Simulation summary

PBEsol on HSE06 geometries gives the Ca–H complex (Ca_Al–H_i) in w-AlN (charge -1, spin 1/2, about Cs symmetry, nucleus: N with 4 Al at 1.88 to 1.92 Å, 2.16 Å from the atom with the most spin) (remark: this charge is never the stable one) an isotropic ¹⁴N hyperfine coupling a of 8.55 MHz, an axial ¹⁴N hyperfine coupling b (A∥ = a + 2b) of 2.58 MHz, a quadrupole coupling eQVzz/h of ¹⁴N of -0.14 MHz and a net spin on the atom (in its Voronoi cell) of 0.048 electrons.